First-principles data

When the (001) surface of YIrGa (space group Pnma) (11.5 Å film) is calculated with HSE03, the E$_{vac}$ − E$_F$ is 2.96 eV.
We ran DFT (r2SCAN) on the (110) CoNi$_5$ surface (space group P4/mmm) (5.2 Å thick layer) and found that its E$_{vac}$ − E$_F$ is 4.91 eV.
When the (100) SrCuMnGe$_2$ surface (space group I$\bar{4}$m2) (4.2 Å thick layer) is calculated with hybrid DFT (HSE06), the E$_{vac}$ − E$_F$ is 3.14 eV.
When the (110) surface of Fe2Pt3Ni (space group P4/mmm) (7.6 Å film) is calculated with DFT (PBEsol), the E$_{vac}$ − E$_F$ is 5.14 eV.
When the (110) surface of Fe2CoPtB2 (space group Fmm2) (3.7 Å film) is calculated with DFT (r2SCAN), the E$_{vac}$ − E$_F$ is 4.58 eV.
When Pb$_\text{Bi}$ in a sheet of MgZnBi (1/8 substitution) is calculated with DFT-LDA (remark: doubtful), the E$_{vac}$ − E$_F$ is 3.98 eV.
We ran DFT (PBEsol) on the (10$\bar{1}$0) Ti$_2$Al surface (space group P6$_3$/mmc) (7.8 Å thick layer) and found that its E$_{vac}$ − E$_F$ is 3.96 eV.
When the (100) Zr$_3$Cr$_2$N$_5$ surface (space group C2/m) (13.1 Å thick layer) is calculated with DFT (r2SCAN), the E$_{vac}$ − E$_F$ is 4.25 eV.
We ran TM on the (001) Fe$_4$Pt$_3$Pd$_2$ surface (space group C2/m) (7.7 Å thick layer) and found that its E$_{vac}$ − E$_F$ is 4.85 eV.
We ran DFT (r2SCAN) on the (100) Ca$_2$MgNi$_2$ surface (space group Immm) (8.3 Å thick layer) and found that its E$_{vac}$ − E$_F$ is 3.09 eV.
We ran DFT (PBEsol) on the (001) rocksalt YS surface (10.9 Å thick layer) and found that its E$_{vac}$ − E$_F$ is 2.49 eV.
We ran DFT (r2SCAN) on the (001) ZrNb$_2$Mo$_2$ surface (space group Cmcm) (7.0 Å thick layer) and found that its E$_{vac}$ − E$_F$ is 4.64 eV.
When the (11$\bar{2}$0) BaGeAs surface (space group P$\bar{6}$m2) (9.2 Å thick layer) is calculated with DFT (r2SCAN), the E$_{vac}$ − E$_F$ is 3.13 eV.
We ran vdW-DF-cx on the (001) Ca$_4$In$_2$O surface (space group I4$_1$/amd) (13.7 Å thick layer) and found that its E$_{vac}$ − E$_F$ is 2.58 eV.
When the (10$\bar{1}$0) HgBi$_2$ surface (space group P$\bar{3}$m1) (11.7 Å thick layer) is calculated with DFT (PBEsol), the E$_{vac}$ − E$_F$ is 4.04 eV.
We ran GAM on the (100) face of silver copper tin selenide Ag2CuSnSe4 (space group I-4) (d_slab = 8.8 Å) and found that its E$_{vac}$ − E$_F$ is 4.97 eV.
When a thin film exposing the (001) face of CrAl$_2$ (around 12 angstroms thick, outermost aluminum swapped out for magnesium) is calculated with DFT (PBEsol), the E$_{vac}$ − E$_F$ is 3.99 eV.
We ran DFT (r2SCAN) on a thin film exposing the (001) face of V$_2$W$_5$ (slab thickness ca. 14 Å, Miller indices {310} in the underlying cubic lattice, Ta substitution at the outermost W positions) and found that its E$_{vac}$ − E$_F$ is 3.73 eV.
When the (100) SrPtGa$_3$ surface (space group I4mm) (13.1 Å thick layer) is calculated with MS0, the E$_{vac}$ − E$_F$ is 3.76 eV.
When the (110) RuRhAlSi surface (space group F$\bar{4}$3m) (8.3 Å thick layer) is calculated with hybrid DFT (HSE06), the E$_{vac}$ − E$_F$ is 4.86 eV.
We ran HISS on the (010) YNb$_2$O$_6$ surface (space group C2/m) (3.8 Å thick layer) and found that its E$_{vac}$ − E$_F$ is 3.79 eV.
We ran hybrid DFT (HSE06) on the (100) SrZn$_2$Sn$_2$ surface (space group P2$_1$/m) (9.4 Å thick layer) and found that its E$_{vac}$ − E$_F$ is 3.80 eV.
When a thin film exposing the (10$\bar{1}$0) face of VIrGa (approximately 12 Å thick, indexed in the ordered unit cell, with In on the outermost Ga sites) is calculated with hybrid DFT (HSE06), the E$_{vac}$ − E$_F$ is 4.41 eV.
We ran DFT (PBEsol) on the (110) Co$_2$PtCu$_2$ surface (space group Immm) (4.2 Å thick layer) and found that its E$_{vac}$ − E$_F$ is 5.17 eV.
When the (100) NiSi$_2$P$_3$ surface (space group Imm2) (5.2 Å thick layer) is calculated with DFT-LDA, the E$_{vac}$ − E$_F$ is 5.36 eV.
We ran DFT-LDA on a nanosheet of ZrNbSe$_4$ (space group P2/m) (2-layer stack) and found that its E$_{vac}$ − E$_F$ is 5.35 eV.
When the (110) Pt$_4$Cu surface (space group I4/m) (4.3 Å thick layer) is calculated with DFT (PBEsol), the E$_{vac}$ − E$_F$ is 5.65 eV.
We ran WC on a thin film exposing the (110) face of AuZn$_2$Ga (around 7 angstroms thick, outermost gold swapped out for silver) and found that its E$_{vac}$ − E$_F$ is 4.42 eV.
We ran hybrid DFT (HSE06) on the (11$\bar{2}$0) BaAgZn$_2$ surface (space group R$\bar{3}$m) (6.7 Å thick layer) and found that its E$_{vac}$ − E$_F$ is 2.92 eV.
When the (110) Hf$_4$IrAu surface (space group P4/mmm) (6.8 Å thick layer) is calculated with DFT (r2SCAN), the E$_{vac}$ − E$_F$ is 3.90 eV.
We ran DFT (r2SCAN) on the (110) FeIrCo$_4$ surface (space group Pmmm) (6.2 Å thick layer) (remark: not the ground state) and found that its E$_{vac}$ − E$_F$ is 5.14 eV.
We ran rev-vdW-DF2 on the (010) Pd$_5$Sn surface (space group C2/m) (8.0 Å thick layer) and found that its E$_{vac}$ − E$_F$ is 4.96 eV.